Tin at the silicon position in beta-silicon nitride (ground-state structure at each charge state q) was studied in r2SCAN (remark: not checked against measurements), where its lowest eigenvalue of the elastic dipole tensor in charge state -2, with the Fermi level at the VBM (positive for lattice expansion) equals 8.6 eV, its median eigenvalue of Pij for q = -2 and EF = Ev (positive = lattice expansion) equals 9.4 eV and its largest eigenvalue of the defect force-dipole tensor at charge -2, with the Fermi level at the valence band edge (positive when the defect expands the lattice) equals 30.7 eV.